First-principles data

formula  space group  case  functional  remark  result
CuOs8Re5  P-6m2  -  Meep, on r2SCAN  -  ER of the wire-grid polarizer (WGP) at 365 nm 45.3 dB; wire-grid transmission for the passed polarisation at 365 nm 63 %
CoO4V  P2/c  -  Meep, on r2SCAN+U with the gap of HSE06  -  ER of the wire-grid polarizer (WGP) at 365 nm 24.7 dB; wire-grid transmission for the passed polarisation at 365 nm 67 %
post-perovskite CaIrO3  -  -  Meep, on r2SCAN  -  ER of the wire-grid polarizer (WGP) at 365 nm 10.5 dB; wire-grid transmission for the passed polarisation at 365 nm 77 %
AgAs4GaSi2  I-4  -  Meep, on r2SCAN with the gap of HSE06  -  ER of the wire-grid polarizer (WGP) at 365 nm 36.1 dB; wire-grid transmission for the passed polarisation at 365 nm 62 %
TaPtGa  Cmcm  -  Meep, on r2SCAN  -  ER of the wire-grid polarizer (WGP) at 365 nm 31.8 dB; wire-grid transmission for the passed polarisation at 365 nm 65 %
W4NiOs5  Amm2  -  Meep, on r2SCAN  -  ER of the wire-grid polarizer (WGP) at 365 nm 43.2 dB; wire-grid transmission for the passed polarisation at 365 nm 63 %
MgRhScSn  F-43m  -  Meep, on r2SCAN with the gap of HSE06  -  ER of the wire-grid polarizer (WGP) at 365 nm 62.3 dB; wire-grid transmission for the passed polarisation at 365 nm 57 %
FeB4  Pnnm  -  Meep, on r2SCAN  -  ER of the wire-grid polarizer (WGP) at 365 nm 29.1 dB; wire-grid transmission for the passed polarisation at 365 nm 65 %
AgMgSb  F-43m  -  Meep, on r2SCAN  -  ER of the wire-grid polarizer (WGP) at 365 nm 39.3 dB; wire-grid transmission for the passed polarisation at 365 nm 67 %
BiIr2SbScTa  I-4  -  Meep, on r2SCAN with the gap of HSE06  -  ER of the wire-grid polarizer (WGP) at 365 nm 52.0 dB; wire-grid transmission for the passed polarisation at 365 nm 57 %
AlSiTa  Cmcm  -  Meep, on r2SCAN+D4  -  ER of the wire-grid polarizer (WGP) at 365 nm 52.8 dB; wire-grid transmission for the passed polarisation at 365 nm 58 %
Al4Rh2Si2Sr  P4/mmm  -  Meep, on r2SCAN  -  ER of the wire-grid polarizer (WGP) at 365 nm 29.0 dB; wire-grid transmission for the passed polarisation at 365 nm 66 %
ErRu2Zr  Fm-3m  gap: HSE06, wavelength: 365, period: 100, width: 30, height: 150  Meep, on r2SCAN+U  -  ER of the wire-grid polarizer (WGP) at 365 nm 31.8 dB; wire-grid transmission for the passed polarisation at 365 nm 64 %
Li6Cd5SnSb4  I-4  gap: own, wavelength: 365, period: 100, width: 30, height: 150  Meep, on r2SCAN+rVV10  -  ER of the wire-grid polarizer (WGP) at 365 nm 50.5 dB; wire-grid transmission for the passed polarisation at 365 nm 59 %
alpha-MoSi2  I4/mmm  -  Meep, on r2SCAN  -  ER of the wire-grid polarizer (WGP) at 365 nm 50.2 dB; wire-grid transmission for the passed polarisation at 365 nm 51 %
RuSbTa  F-43m  gap: HSE06, wavelength: 365, period: 100, width: 30, height: 150  an index that was given by hand  a lower bound, with an index that was given by hand  ER of the wire-grid polarizer (WGP) at 365 nm 67.6 dB